DFT-PBEsol predicts that MgLa3Pt2AuIn2 in Amm2, no. 38 has a mean density of states in a window of roughly ±0.4 eV centred on EF of 0.642 states/eV per atom.

r2SCAN+SOC predicts that S on the N site (S_N) in Nb2CN in Cmc21, no. 36 (1 in 8) (remark: doubtful: it includes the strain energy of another functional's geometry) has a substitution energy of 0.9 eV.

DFT-r2SCAN gives the Pt2AgCu4 (11-20) surface in R3m, no. 160 (5.4 Å film) a mean density of states in a window of roughly ±0.2 eV centred on EF of 0.343 states/eV per atom.

DFT-r2SCAN predicts that Fe on the Ga site (Fe_Ga) in chalcopyrite CGSe (1 in 8) has a unit cell dimension a of 5.605 Å, a unit cell dimension c of 11.09 Å, an average distance from the impurity site to the 4 nearest atoms of 2.414 Å and a per-atom volume change ΔV/V0 of -0.225 %.